First-principles data

[DFT-LDA] 2H-chromium disulfide (No. 194), Bi on the Cr site, site fraction 1/8: calculated gap between filled and empty levels = 0.000 eV
[GGA-PBEsol] monoclinic Ag2Ga2PoSe3 (No. 5), As on the Se site (site 1 of 2), site fraction 1/12: calculated gap between filled and empty levels = 0.000 eV
[optB86b-vdW] monoclinic S3Sn2Tl2 (No. 15), In on the Sn site, site fraction 1/8: calculated gap between filled and empty levels = 0.170 eV
[HSE] orthorhombic AsGaInSb (No. 24), Ge on the As site, 25% Ge-doped: calculated gap between filled and empty levels = 0.000 eV
[GGA-PBEsol] orthorhombic AlGa2InSb4 (No. 38), neutral Sb-on-In antisite defect, simulation box of 32 atoms: calculated gap between filled and empty levels = 0.000 eV
[r²SCAN] trigonal Ga5In3Sb8 (No. 156): calculated gap between filled and empty levels = 0.000 eV
[DFT-LDA] trigonal Se8Sn2TiZr (No. 156), Pb on the Sn site (site 2 of 2), site fraction 1/6: calculated gap between filled and empty levels = 0.000 eV
[PBEsol+D3] In7GaS8 (Pm), Si substituting for In (site 5 of 5), 14.3% Si: calculated gap between filled and empty levels = 0.000 eV
[GGA-PBEsol] Ga4P2AsSb (Pm), neutral Ga vacancy (next to 2 As, 1 P and 1 Sb), 32-atom cell: calculated gap between filled and empty levels = 0.000 eV
[GGA-PBEsol] hexagonal In2P2Ra (No. 194), neutral In vacancy, simulation box of 30 atoms: calculated gap between filled and empty levels = 0.000 eV
[rVV10] trigonal GaIn5Se6 (No. 156): calculated gap between filled and empty levels = 0.000 eV
[Hartree-Fock] Zn3GaAlN4 (Cc), neutral N vacancy (site 1 of 4), 36-atom cell: calculated gap between filled and empty levels = 5.388 eV
[MS0] monoclinic AsIn6N5 (No. 8), neutral H interstitial defect, simulation box of 36 atoms: calculated gap between filled and empty levels = 0.000 eV
[N12] tetragonal B2Cu2O6Sr (No. 140) (remark: not the ground state): calculated gap between filled and empty levels = 0.143 eV
[GGA-PBEsol] trigonal O6RuSrTe (No. 149), neutral native Te interstitial, simulation box of 27 atoms: calculated gap between filled and empty levels = 0.000 eV
[HSE] rhombohedral bismuth(III) selenide (No. 167), Ti on the Bi site, site fraction 1/12: calculated gap between filled and empty levels = 1.148 eV, net spin moment of the cell = 1 μB, largest spin moment on one atom = 0.892 μB